DFT results

compound, space group, system, functional, result
Ni4PtFe5 (110), "Pmmm, no. 47", 4.2-Å-thick slab, MACE-MPA-0 (machine-learned potential), γ_surf 1.79 J/m²
SnZrS2Se2, "Pm, no. 6", "freestanding sheet, 1 monolayer", PBE+D3(BJ), density of states within about 0.2 eV of the Fermi energy 0.179 states/eV per atom
Au2Li7N3, "R-3m, no. 166", -, DFT-PBE, Voigt–Reuss–Hill shear modulus 38.57 GPa; VRH Young's modulus 96.96 GPa; c11 106.6 GPa; c12 29.77 GPa; c13 25.04 GPa; c33 269.4 GPa
rhombohedral AlBiO3, "R3c, no. 161", "substitutional Cd on the Al site (Cd_Al), 1-in-8 replacement", DFT-PBE, theoretical widest gap in the density of states around EF 2.446 eV; theoretical highest occupied to lowest unoccupied eigenvalue gap 0.171 eV